Calculated properties

According to CCSD(T)//ωB97X-D3(BJ), the gas-phase ion-pair formation e⁻ + AlMe(OSiH3) → Al(OSiH3)⁺ + CH3⁻ + e⁻ (remark: not checked against measurements) has a thermochemical threshold energy at 0 K of 10.20 eV. At the PBE0-D3(BJ)//ωB97X-D3(BJ) level, gas-phase negative ion formation via e⁻ + CHFCl<sub>2</sub> → CFCl<sub>2</sub> + H⁻ (remark: not checked against measurements) shows a thermochemical threshold energy at 0 K of 3.34 eV. At the PBE0-D3(BJ)//ωB97X-D3(BJ) level, gas-phase dissociative attachment (e + Zr(NH<sub>2</sub>)<sub>4</sub> → NH<sub>2</sub>⁻ + Zr(NH<sub>2</sub>)<sub>3</sub>) (remark: not checked against measurements) shows a thermochemical threshold energy at 0 K of 3.56 eV. According to PBE0-D3(BJ)//ωB97X-D3(BJ), the gas-phase ion-pair formation e⁻ + c-C4H7F → C4H7⁺ (SMILES [CH]1CCC1) + F⁻ + e⁻ (parent molecule: fluorocyclobutane) (remark: not checked against measurements) has a thermochemical threshold energy at 0 K of 8.58 eV. At the CCSD(T)//ωB97X-D3(BJ) level, the gas-phase dissociative ionization e⁻ + styrene → C8H7⁺ (SMILES [CH]=Cc1ccccc1) (rearranged) + H + 2 e⁻ shows a thermochemical threshold energy at 0 K of 11.16 eV. According to r2SCAN-D4//ωB97X-D3(BJ), the gas-phase ion-pair formation e⁻ + Fe(C4H6)(CO)3 → Fe(CO)3⁻ + 1,3-C4H6⁺ + e⁻ (ligand: butadiene) (remark: not checked against measurements; the double hybrid and the other functionals disagree; a ground state's spin is unsure) has a thermochemical threshold energy at 0 K of 9.36 eV. At the ωB97M-V//ωB97X-D3(BJ) level, the gas-phase dissociative ionization e⁻ + TeH(NHMe) → Te(NHMe) + H⁺ + 2 e⁻ (remark: not checked against measurements) shows a thermochemical threshold energy at 0 K of 15.99 eV. According to r2SCAN-D4//ωB97X-D3(BJ), the gas-phase ion-pair formation e⁻ + WO(OH) → WO⁺ + OH⁻ + e⁻ (remark: not checked against measurements) has a thermochemical threshold energy at 0 K of 11.21 eV. According to B2GP-PLYP-D3(BJ)//ωB97X-D3(BJ), the gas-phase dissociative ionization e⁻ + SiH2Me2 → SiHMe2⁺ + H + 2 e⁻ (remark: not checked against measurements) has a thermochemical threshold energy at 0 K of 10.55 eV. According to CCSD(T)//ωB97X-D3(BJ), the gas-phase ion-pair formation e⁻ + Hf(NMe2) → Hf⁺ + NMe2⁻ + e⁻ (remark: not checked against measurements; an atom's spin-orbit lowering may be too small) has a thermochemical threshold energy at 0 K of 9.94 eV. At the B2GP-PLYP-D3(BJ)//ωB97X-D3(BJ) level, the gas-phase dissociative electron attachment e⁻ + MgH(NEtMe) → MgH⁻ + NEtMe (remark: not checked against measurements) shows a thermochemical threshold energy at 0 K of 2.28 eV. At the B2GP-PLYP-D3(BJ)//ωB97X-D3(BJ) level, the gas-phase ion-pair formation e⁻ + GaMe3(OH2) → GaMe3⁻ + H2O⁺ + e⁻ (remark: not checked against measurements) shows a thermochemical threshold energy at 0 K of 13.04 eV. According to B2GP-PLYP-D3(BJ)//ωB97X-D3(BJ), gas-phase negative ion formation via e⁻ + CHI<sub>3</sub> → CI<sub>3</sub> + H⁻ (remark: not checked against measurements) has a thermochemical threshold energy at 0 K of 3.29 eV. According to ωB97M-V//ωB97X-D3(BJ), the reaction Bi(SH)(g) + e⁻ → Bi⁻(g) + SH(g) (remark: not checked against measurements) has a thermochemical threshold energy at 0 K of 1.16 eV. At the PBE0-D3(BJ)//ωB97X-D3(BJ) level, gas-phase F⁺ formation via e⁻ + CdF → Cd + F⁺ + 2e⁻ (remark: not checked against measurements) shows a thermochemical threshold energy at 0 K of 19.94 eV. According to CCSD(T)//ωB97X-D3(BJ), the gas-phase dissociative electron attachment e⁻ + SiMeI3 → SiMeI2 + I⁻ (remark: not checked against measurements) has a thermochemical threshold energy at 0 K of 0.05 eV. According to r2SCAN-D4//ωB97X-D3(BJ), gas-phase negative ion formation via e⁻ + SiH<sub>3</sub>OO → SiH<sub>3</sub>O + O⁻ (parent molecule: silylperoxyl radical) (remark: not checked against measurements) has a thermochemical threshold energy at 0 K of 1.22 eV. At the ωB97M-V//ωB97X-D3(BJ) level, the gas-phase dissociative electron attachment e⁻ + IrMeCl → IrCl⁻ + CH3 (remark: not checked against measurements; a ground state's spin is unsure) shows a thermochemical threshold energy at 0 K of 0.84 eV. At the CCSD(T)//ωB97X-D3(BJ) level, the gas-phase DEA reaction SnCl<sub>3</sub>Br + e⁻ → SnCl<sub>2</sub>Br⁻ + Cl (remark: not checked against measurements) shows a thermochemical threshold energy at 0 K of -0.54 eV. According to PBE0-D3(BJ)//ωB97X-D3(BJ), the gas-phase dissociative electron attachment e⁻ + Htfac → CH3C(O)CHC(CF2)OH + F⁻ (parent molecule: trifluoroacetylacetone (enol)) (remark: not checked against measurements) has a thermochemical threshold energy at 0 K of 1.47 eV. At the PBE0-D3(BJ)//ωB97X-D3(BJ) level, electron-attachment-induced CO loss from gas-phase MnH(CO)<sub>5</sub> giving MnH(CO)<sub>4</sub>⁻ (remark: not checked against measurements) shows a thermochemical threshold energy at 0 K of -0.36 eV. At the ωB97M-V//ωB97X-D3(BJ) level, dissociative ionization of gaseous PtBr by electron impact to form Pt⁺ + Br + 2 e⁻ (remark: not checked against measurements; includes a large, rough spin-orbit shift) shows a thermochemical threshold energy at 0 K of 11.56 eV. According to r2SCAN-D4//ωB97X-D3(BJ), the gas-phase dissociative ionization e⁻ + BiI → Bi + I⁺ + 2 e⁻ (remark: not checked against measurements) has a thermochemical threshold energy at 0 K of 12.58 eV. According to PBE0-D3(BJ)//ωB97X-D3(BJ), neutral loss of NH<sub>3</sub> on electron ionization of gaseous SiF<sub>3</sub>(NH<sub>3</sub>) (products: SiF<sub>3</sub>⁺ + NH<sub>3</sub> + 2 e⁻) (remark: not checked against measurements) has a thermochemical threshold energy at 0 K of 9.73 eV. At the ωB97M-V//ωB97X-D3(BJ) level, the gas-phase dissociative electron attachment e⁻ + PdF2 → PdF + F⁻ (remark: not checked against measurements; a ground state's spin is unsure) shows a thermochemical threshold energy at 0 K of -0.40 eV. At the PBE0-D3(BJ)//ωB97X-D3(BJ) level, the gas-phase dissociative electron attachment e⁻ + ZrF3(NMe2) → ZrF3 + NMe2⁻ (remark: not checked against measurements) shows a thermochemical threshold energy at 0 K of 3.36 eV. According to r2SCAN-D4//ωB97X-D3(BJ), the gas-phase EI fragmentation RhCl3 + e⁻ → [RhCl2]⁺ + Cl + 2e⁻ (remark: not checked against measurements; a ground state's spin is unsure) has a thermochemical threshold energy at 0 K of 11.99 eV. At the PBE0-D3(BJ)//ωB97X-D3(BJ) level, the gas-phase dissociative electron attachment e⁻ + Ir(MeCp)(CO)2 → Ir(MeCp)(CO)⁻ + CO (remark: not checked against measurements) shows a thermochemical threshold energy at 0 K of 1.57 eV. According to r2SCAN-D4//ωB97X-D3(BJ), the reaction Zn(SiH<sub>3</sub>)(g) + e⁻ → Zn(g) + SiH<sub>3</sub>⁺(g) + 2e⁻ (remark: not checked against measurements) has a thermochemical threshold energy at 0 K of 9.03 eV. At the ωB97M-V//ωB97X-D3(BJ) level, the gas-phase DEA reaction TaH<sub>2</sub>F<sub>3</sub> + e⁻ → TaH<sub>2</sub>F<sub>2</sub>⁻ + F (remark: not checked against measurements; a ground state's spin is unsure) shows a thermochemical threshold energy at 0 K of 5.02 eV. According to ωB97M-V//ωB97X-D3(BJ), the gas-phase ion-pair formation e⁻ + GaMe2(tBu) → GaMe(tBu)⁺ + CH3⁻ + e⁻ (remark: not checked against measurements) has a thermochemical threshold energy at 0 K of 8.86 eV. At the PBE0-D3(BJ)//ωB97X-D3(BJ) level, the gas-phase dissociative ionization e⁻ + GaMe(OSiMe3) → GaMe + OSiMe3⁺ (rearranged) + 2 e⁻ (remark: not checked against measurements) shows a thermochemical threshold energy at 0 K of 9.08 eV.